Computed values

ordered Mg₀.₂Hg₀.₈S (space group I4̄m2), P replacing S by r2SCAN+rVV10, against HSE06's band edges => depth of the deepest CTL from the closest band edge 0.47 eV, position of the defect's donor level below E_CBM 0.47 eV, acceptor ionisation energy (E_A − E_V) 0.49 eV